We ran GGA-PBEsol on Y2Co2Sn (space group P2/m) and found that its average volume per atom is 20 Å³/atom.
When substitutional antimony on the sulfur site (Sb_S) (site 1 of 3) in gamma-lithium thiophosphate (1 in 16) is calculated with DD-r2SCANH, the theoretical maximum bandgap in the neighbourhood of the Fermi energy is 2.601 eV, the theoretical energy gap between occupied and unoccupied states is 2.601 eV, the net μ_spin per cell is 1 μ_B and the maximum spin magnetic moment on a single atom is 0.556 μ_B.
We ran rMS-RPBEl on CaRhGe₃ (space group I4mm, tetragonal) and found that its electronic density of states near the Fermi level (within about 0.4 eV) is 0.366 states/eV per atom.
We ran r²SCAN on a neutral S vacancy (site 1 of 4) in Hf3Zr2S8Te2 (space group P-3m1) (45-atom cell, from the pure elements) (remark: doubtful: it includes the strain energy of another functional's geometry) and found that its E_f is 3.9 eV.